DFT results

α-quartz SiO2 in P3221, Mg on Si's site next to interstitial H, charge 0, spin 1/2, about C1 symmetry, nucleus: O with 2 Si at 1.61 to 1.62 Å, 5.06 Å from the atom with the most spin by r²SCAN on HSE06 geometries (remark: in a test radical the isotropic part was over 25% off the all-electron value) => ¹⁷O hyperfine coupling (Axx + Ayy + Azz)/3 -8.58 MHz, electron–nuclear dipolar coupling constant T for ¹⁷O (A∥ = A_iso + 2T) -8.11 MHz